Computed values

r²SCAN+rVV10//rev-vdW-DF2 predicts that cyclo[CH2CH2CH2CH2CHCH] adsorbed on Si/Ti-terminated C54-TiSi2(131) (axes a < b < c) (remark: the same calculation in rev-vdW-DF2 missed its lab check) has an adsorption energy ΔE_ads (exothermic negative) of -1.28 eV and a formation energy relative to CH4(g) and H2(g) of 4.63 eV.
r2SCAN gives a Co substitutional in diamond cubic silicon a number of unpaired electrons in the +1 charge state of 0.0, a number of unpaired electrons in the 0 charge state of 1 and a local magnetic moment on the Co atom in charge state 0, within its PAW sphere of 0.77 μ_B.